DFT results

Calculations on Eu3Si2Se6 (C2/m) with r2SCAN+rVV10 yield a V/N of 30 Å^3/atom.

With r²SCAN, we obtain for HfCs2F6 (P6_3mc, #186) a mass per unit volume of 5.03 g/cm^3, an E_hull (compound itself excluded from the hull) of 14 meV per atom and a cohesive energy per atom of 5.15 eV/atom.

With r2SCAN+rVV10, we obtain for SnCu2RaTe4 (I222, #23) a mass per unit volume of 6.03 g/cm^3, an E_hull (compound itself excluded from the hull) of 86 meV per atom and a cohesive energy per atom of 3.47 eV/atom.

Calculations on BaPtPbF (P4/nmm) with r²SCAN yield a V/N of 25 Å^3/atom.

Calculations on Ruddlesden-Popper Mn2K3F7 (element: K) with r2SCAN+U yield an energy above the convex hull with all potassium removed of -6 meV per atom.

Calculations on MnNi2F6 (P4_2/mnm, #136) with r2SCAN+U+rVV10 yield a largest local moment of 4.23 μ_B, a saturation magnetisation μ_0M_s of 0.00 T and an energy gain of the FM state over the most stable alternative spin configuration of -27 meV per magnetic atom.

With r2SCAN+rVV10, we obtain for PtTe2Br6 (P-1, #2) a formation energy of -0.4 eV/atom.

With r2SCAN+rVV10, we obtain for TmAgTe2 (I-42d) (remark: 4f moments left out) a magnetic moment per atom of 0.0 μB per atom.